Calculated properties

| compound | space group | case | method | result |
|---|---|---|---|---|
| Ti2Nb(001) | I4/mmm | 17.5 Å thin film | r2SCAN meta-GGA | mean distance to the nearest neighbour 2.804 Å; distance between the film's outermost nuclei 16.00 Å; shortest distance between two atoms 2.784 Å |
| EuCrO4(110) | I41/amd | 10.3 Å thin film | r2SCAN meta-GGA | work function 4.78 eV |
| Ba3Pd2PtMn3Ga3 | Cm | - | HSE06 hybrid DFT | net magnetic moment 1.01 μB per atom |
| Sc2BiO | P4/nmm | neutral O interstitial, 32-atom cell | DFT-LDA | density of states within about 0.4 eV of the Fermi level 0.417 states/eV per atom |